Calculated properties

Calculations on the reaction InMe3 → InMe2* + Me* (dissociative adsorption) on Ru(0001) clean surface (1.01 nm² cell) with RPBE//r2SCAN+rVV10 (remark: not checked against measurements) yield a reaction energy (from the separated reactants to the product) of -1.19 eV and a reaction energy (from the separated reactants to the product, at the best site found) of -1.28 eV.